First-principles data

Compound	Case	Theory	Remark	Lower bound on log10 of the ratio of uptake rates, Ru(0001) to Ta2O5, at 150 °C	Lower bound on log10 of the ratio of uptake rates, Ru(0001) to Ta2O5, at 250 °C	Lower bound on log10 of the ratio of uptake rates, Ru(0001) to Ta2O5, at 350 °C	Orders of magnitude by which uptake on Ru(0001) is faster than on Ta2O5 at 150 °C, upper limit	Orders of magnitude by which uptake on Ru(0001) is faster than on Ta2O5 at 250 °C, upper limit	Orders of magnitude by which uptake on Ru(0001) is faster than on Ta2O5 at 350 °C, upper limit
bare Ru(0001) versus amorphous Ta2O5 with 4.7 OH per nm²	initial uptake of (benzene)(1,3-cyclohexadiene)ruthenium with no inhibitor, precursor at 10 Pa	transition-state theory on r²SCAN+rVV10 (no better than guessing on published processes)	this method missed its lab check on sticking probabilities; first steps on ideal surfaces, not a film's selectivity; one patch of a glass that a learned potential made; the limits are for a further step that takes 1 s or no time; the slab has a lower form; this approach missed its lab check on selectivity; uptake on Ru(0001) may be too high; uptake on Ta2O5 may be too low	0.0	0.2	0.7	10.8	12.4	13.4